DFT results

According to HSE, RbAu2Br6Cl (space group Cc) has a computed least direct gap of 1.69 eV.